Simulation summary

compound; space group; functional; shear modulus μ [GPa]; Young's modulus (Y) [GPa]
CN2O2Sm2; No. 164; r2SCAN meta-GGA; 25; 70